DFT results

## Mn₆IrPd in P-6m2, uniaxial ε_[0001] = +1.6%, ε⊥ = 0
r2SCAN results
DOS within ~0.2 eV of EF: 0.785 states/eV per atom

## AgFeNiAl in F-43m
LDA results
remark: doubtful
DOS within ~0.2 eV of EF: 0.933 states/eV per atom
spin polarization P close to the Fermi level: -59.88 %

## PtPdMg₂ in C2/m
PBEsol results
DOS within ~0.2 eV of EF: 0.404 states/eV per atom
Fermi-surface average of vF: 7.247 10⁵ m/s

## AuCuNiSn in F-43m
AM05 results
DOS within ~0.2 eV of EF: 0.460 states/eV per atom
Fermi-surface average of vF: 7.164 10⁵ m/s

## β-zirconium
LDA results
DOS within ~0.2 eV of EF: 1.542 states/eV per atom
Fermi-surface average of vF: 4.484 10⁵ m/s

## Pt₂Ni₂GeSi₃ in Pm, uniaxial [100] strain of +2%
PBE results
DOS within ~0.2 eV of EF: 0.275 states/eV per atom
ΔE vs. the undeformed cell: 3.060 meV atom⁻¹
σ_uniaxial (tensile > 0): 3.115 GPa

## Pb₃Si in P-4m2
PBEsol results
DOS within ~0.2 eV of EF: 0.274 states/eV per atom
Fermi-surface average of vF: 6.102 10⁵ m/s

## AuIn in Pm-3m
PBEsol results
DOS within ~0.2 eV of EF: 0.429 states/eV per atom

## Sc3BPb in Pm-3m
PW91 results
DOS within ~0.2 eV of EF: 0.272 states/eV per atom

## Cu6SnSi in Pmm2, +2.4% uniaxial strain along [010], other dimensions held
PBEsol results
DOS within ~0.2 eV of EF: 0.245 states/eV per atom
ΔE vs. the undeformed cell: 3.206 meV atom⁻¹
σ_uniaxial (tensile > 0): 3.607 GPa

## Ni₄HfZrSi₄ in Cmmm, uniaxial [010] strain of +1%
rSCAN results
DOS within ~0.2 eV of EF: 0.520 states/eV per atom

## YbMn2Sb2 in P-3m1, -2% biaxial strain in the (0001) plane
PBEsol results
remark: doubtful
DOS within ~0.2 eV of EF: 0.377 states/eV per atom

## face-centered cubic elemental silver, 3 GPa
SCC-DFTB (tight binding) results
DOS within ~0.2 eV of EF: 0.330 states/eV per atom
Fermi-surface average of vF: 11.82 10⁵ m/s

## K₄Cd₂CS₂ in P4/mmm
PBE results
DOS within ~0.2 eV of EF: 0.552 states/eV per atom

## HfSiSe4 in P-4m2
PW91 results
DOS within ~0.2 eV of EF: 0.173 states/eV per atom

## Li2MgPb in Fm-3m
PBE results
DOS within ~0.2 eV of EF: 0.263 states/eV per atom
Fermi-surface average of vF: 8.427 10⁵ m/s
unscreened plasma energy averaged over polarisation directions: 5.048 eV
ρ0λ averaged over transport directions: 17.56 10⁻¹⁶ Ω m²

## MgFeO₃ in R-3, (0001) biaxial strain, ε = +1%
PBE results
remark: doubtful: the average over energy may be far from the value at the Fermi level itself, and can even change the other way
DOS within ~0.2 eV of EF: 0.594 states/eV per atom

## Al₄NPAs₂ in Pmm2
PBEsol+D3 results
DOS within ~0.2 eV of EF: 0.201 states/eV per atom

## L12 ScPt₃ in Pm-3m
optB88-vdW results
DOS within ~0.2 eV of EF: 0.727 states/eV per atom
Fermi-surface average of vF: 3.785 10⁵ m/s
G_VRH: 93.46 GPa
isotropic Young's modulus in the Voigt–Reuss–Hill (VRH) scheme: 242.9 GPa
second-order elastic constant C11: 293.3 GPa
second-order elastic constant C12: 155.8 GPa

## HfZrSe₄ in R-3m
r2SCAN results
DOS within ~0.2 eV of EF: 0.216 states/eV per atom

## NbMoSSe₃ in P3m1
rSCAN results
DOS within ~0.2 eV of EF: 0.438 states/eV per atom

## Cd₂SeTe in Amm2
LDA results
DOS within ~0.2 eV of EF: 0.203 states/eV per atom
Fermi-surface average of vF: 4.109 10⁵ m/s

## ZrNbO₄ in P-4m2, (001) biaxial strain, ε = -0.75%
PBEsol results
remark: doubtful: the average over energy may be far from the value at the Fermi level itself, and can even change the other way
DOS within ~0.2 eV of EF: 0.638 states/eV per atom

## SnV₄Ge₅ in I-4
r2SCAN results
DOS within ~0.2 eV of EF: 0.828 states/eV per atom